Calculated properties

Calculations on Hf4SnPbAs6 (I-42m) with r2SCAN meta-GGA yield a density of states N(E) averaged over approximately E_F ± 0.4 eV of 0.386 states/eV per atom.
With optB88-vdW, we obtain for ordered Ga0.25Al1.75NAs (R3m) (at the lattice parameters of GaAl7N4P4) a density of states N(E) averaged over approximately E_F ± 0.4 eV of 0.110 states/eV per atom.
With HSE06 hybrid DFT, we obtain for ZrScRh10 (C2/m) (uniaxially strained by -2.25% along [100], zero transverse strain) a density of states N(E) averaged over approximately E_F ± 0.4 eV of 0.740 states/eV per atom, an elastic strain energy of 8.472 meV per atom and an applied uniaxial stress (σ > 0 for tension) of -8.509 GPa.
Calculations on HfNb3Ru2Zn2 (I4mm) with DFT-LDA yield a density of states N(E) averaged over approximately E_F ± 0.4 eV of 0.811 states/eV per atom.
Calculations on Ru3ZnSiGe (I4/mmm) with r2SCAN meta-GGA yield a density of states N(E) averaged over approximately E_F ± 0.4 eV of 0.581 states/eV per atom.
Calculations on Mg4Sc3Ag (Im-3m) with SCAN yield a density of states N(E) averaged over approximately E_F ± 0.4 eV of 0.827 states/eV per atom.
With optB88-vdW, we obtain for TaGa3 (Fmmm) a density of states N(E) averaged over approximately E_F ± 0.4 eV of 0.260 states/eV per atom.
With r2SCAN+D3(BJ), we obtain for V5Ga (P2/m) a density of states N(E) averaged over approximately E_F ± 0.4 eV of 0.965 states/eV per atom.
Calculations on Au2CuSbSe4 (I-42m) with r2SCAN+D4 yield a density of states N(E) averaged over approximately E_F ± 0.4 eV of 0.439 states/eV per atom.
With r2SCAN meta-GGA, we obtain for FeCo2In4 (I4/mmm) (remark: doubtful: the run may have ended in a false, metastable or unconverged electronic or spin state) a density of states N(E) averaged over approximately E_F ± 0.4 eV of 0.665 states/eV per atom, a spin polarisation of the electronic states near the Fermi level of -49.69 % and a maximum atom-resolved spin moment of 2.498 μB.
With optPBE-vdW, we obtain for La3LuLi4O4 (I4mm) (at the lattice parameters of La3LuAg4O4) a density of states N(E) averaged over approximately E_F ± 0.4 eV of 0.471 states/eV per atom.
Calculations on Si3C (P3m1) with r2SCAN meta-GGA yield a density of states N(E) averaged over approximately E_F ± 0.4 eV of 0.155 states/eV per atom.
Calculations on Ti2TaAl3 (P2/m) with r2SCAN+SOC yield a density of states N(E) averaged over approximately E_F ± 0.4 eV of 0.640 states/eV per atom.
Calculations on TiCrIr6 (P4/mmm) with DFT-LDA yield a density of states N(E) averaged over approximately E_F ± 0.4 eV of 0.784 states/eV per atom, a spin polarisation of the electronic states near the Fermi level of 14.51 % and a maximum atom-resolved spin moment of 0.537 μB.
Calculations on Ti10PbSi (C2/m) with HISS yield a density of states N(E) averaged over approximately E_F ± 0.4 eV of 0.574 states/eV per atom and a mixing enthalpy with respect to Cmmm Ti5Si and Cmmm Ti5Pb of 31.71 meV per atom.
Calculations on In3AlN2Sb2 (Pm) with r2SCAN meta-GGA yield a density of states N(E) averaged over approximately E_F ± 0.4 eV of 0.248 states/eV per atom and an ω_max(Γ) of the simulation cell of 715.5 cm^-1.
With optB88-vdW, we obtain for ordered Sn3.5Si2.5C (R3m) a density of states N(E) averaged over approximately E_F ± 0.4 eV of 0.300 states/eV per atom.
With rMS-RPBEl, we obtain for NbGa (P21/m) a density of states N(E) averaged over approximately E_F ± 0.4 eV of 0.304 states/eV per atom.
Calculations on ordered PdAl0.25Ga0.75 (Im-3m) with DFT (PBEsol) yield a density of states N(E) averaged over approximately E_F ± 0.4 eV of 0.353 states/eV per atom and an ω_max(Γ) of the simulation cell of 246.2 cm^-1.
Calculations on MnGaSn (I4mm) with PBEsol+SOC yield a density of states N(E) averaged over approximately E_F ± 0.4 eV of 0.685 states/eV per atom, a maximum atom-resolved spin moment of 3.200 μB and a largest absolute orbital contribution to an atom's magnetic moment of 0.039 μB.
Calculations on Ca2La4In2SO (I4/mmm) with HISS yield a density of states N(E) averaged over approximately E_F ± 0.4 eV of 0.449 states/eV per atom and an ω_max(Γ) of the simulation cell of 351.0 cm^-1.
With rev-vdW-DF2, we obtain for Ta2Pd3 (Fmmm) a density of states N(E) averaged over approximately E_F ± 0.4 eV of 0.693 states/eV per atom.
Calculations on AuPbSb (F-43m) with r2SCAN meta-GGA (remark: doubtful) yield a density of states N(E) averaged over approximately E_F ± 0.4 eV of 0.273 states/eV per atom.
Calculations on MnPt2Ni2 (C2/m) with DFT-LDA yield a density of states N(E) averaged over approximately E_F ± 0.4 eV of 1.620 states/eV per atom, a spin polarisation of the electronic states near the Fermi level of -3.36 % and a maximum atom-resolved spin moment of 2.684 μB.
Calculations on CaAg2Au3 (R3m) with TPSS yield a density of states N(E) averaged over approximately E_F ± 0.4 eV of 0.362 states/eV per atom.
Calculations on ZrAuGa (P-6m2) with WC yield a density of states N(E) averaged over approximately E_F ± 0.4 eV of 0.372 states/eV per atom.
Calculations on Hf2Zr3TiN6 (P-62m) with HSE06 hybrid DFT yield a density of states N(E) averaged over approximately E_F ± 0.4 eV of 0.231 states/eV per atom.
Calculations on CoNi3Si8 (Pm-3m) ([110] axis strained uniaxially by -0.75%) with BEEF-vdW yield a density of states N(E) averaged over approximately E_F ± 0.4 eV of 0.192 states/eV per atom, an elastic strain energy of 0.510 meV per atom and an applied uniaxial stress (σ > 0 for tension) of -1.512 GPa.
With SOGGA11, we obtain for 9R-barium ruthenium trioxide ([0001] axis strained uniaxially by -1.6%) a density of states N(E) averaged over approximately E_F ± 0.4 eV of 0.578 states/eV per atom, an elastic strain energy of 2.412 meV per atom and an applied uniaxial stress (σ > 0 for tension) of -3.143 GPa.
Calculations on Mn2ReFeB4 (Pm) with r2SCAN meta-GGA yield a density of states N(E) averaged over approximately E_F ± 0.4 eV of 0.390 states/eV per atom, a spin polarisation of the electronic states near the Fermi level of -13.80 %, an ω_max(Γ) of the simulation cell of 768.3 cm^-1, a maximum atom-resolved spin moment of 2.829 μB and a mixing enthalpy with respect to Pm Mn3FeB4 and Pm Re3FeB4 of -27.99 meV per atom.
With HSE06 hybrid DFT, we obtain for Cu2GeSTe2 (Cm) a density of states N(E) averaged over approximately E_F ± 0.4 eV of 0.175 states/eV per atom.
With r2SCAN meta-GGA, we obtain for Mo2RuIr5Al4 (I4/mmm) a density of states N(E) averaged over approximately E_F ± 0.4 eV of 0.286 states/eV per atom and an ω_max(Γ) of the simulation cell of 397.3 cm^-1.